Calculated properties

crystal	case	functional	remark	result
reaction Ni(Cp)* → Ni* + (Cp)* on Al-terminated NiAl(100)	-	rev-vdW-DF2	this method missed its lab check; a much lower path may exist; the saddle is mainly another motion than the bond's breaking	forward activation barrier from the adsorbed reactant 1.02 eV
reaction Rh(acac)(cod)* → Rh(cod)* + acac* on Rh(211) precovered with 5.6 CH3 per nm²	1.78 nm² cell, acac: acetylacetonate, cod: 1,5-cyclooctadiene	RPBE//rev-vdW-DF2	the barrier may be too high, as the path starts above the reactants' lowest state; DFT didn't follow the whole path; the reactant is unbound in this method, so this means little; the top lies below the separated reactants or products	forward activation barrier from the adsorbed reactant -0.47 eV
step 1,3-cyclohexadiene* → cyclo[CH$_{2}$CHCHCHCHCH]* + H* on Mo(110) bearing a precoverage of 5.3 I atoms per nm²	1.12 nm² cell, chd: 1,3-cyclohexadiene	optB88-vdW//rev-vdW-DF2	the same calculation in rev-vdW-DF2 missed its lab check on clean surfaces' barriers; the layer rearranges into a higher form than its reference, and a lower one may exist	forward activation barrier from the adsorbed reactant 0.17 eV; coverage-induced shift of the transition-state energy from its clean-surface value, both relative to the gas phase 2.16 eV
surface reaction AlBrI$_{3}$* → AlI$_{3}$* + Br* on aluminum-terminated D023-ZrAl$_{3}$(110)	-	optB88-vdW//rev-vdW-DF2	the same calculation in rev-vdW-DF2 missed its lab check; only an estimate, as no saddle converged; further bonds break past the saddle	forward activation barrier from the adsorbed reactant 0.61 eV